DFT results

HSE06 hybrid DFT run on Cr3Si-type V₃Ge, -2.4% uniaxial strain along [110] finished: density of states within about 0.2 eV of the Fermi level = 0.764 states/eV per atom, energy relative to the unstrained cell = -0.328 meV/atom, uniaxial stress, positive in tension = -2.541 GPa